Calculated properties

orthorhombic As4Au3Ba2Cu (C222, No. 21), As-site P (site 3 of 3), 1 in 12 by hybrid DFT (HSE06) -> energy of substitution 0.14 eV
tetragonal FePd14Ta (P4/mmm, No. 123), Pd-site Pt (site 4 of 5), 1 in 28 by hybrid DFT (HSE06) -> energy of substitution -0.18 eV
tetragonal F5Rb2Ti (P4/mmm, No. 123), F-site Br (2-fold site), 1 in 20 by DFT (PBEsol) -> energy of substitution 3.28 eV
tetragonal Cu4Nb5Si4 (I4/m, No. 87), Cu-site Ag, 1 in 12 by DFT (r2SCAN) -> energy of substitution 1.09 eV
trigonal Mo3S7SeTa (P3m1, No. 156), S-site As (site 3 of 7), 1 in 28 by r2SCAN+D3(BJ) -> energy of substitution 2.54 eV
ilmenite-type ZnTiO3 (R-3), As substituting for Zn, 1 in 8 by DFT (PBEsol) -> energy of substitution 2.86 eV
YbPtBi (F-43m), Al substituting for Pt, 1 in 16 by PET-OMat-S (machine-learned potential) -> energy of substitution 3.25 eV
Cu3AsS4 (I-42m), Pt substituting for Cu (site 1 of 2), 1 in 12 by DFT (PBEsol) -> energy of substitution 0.93 eV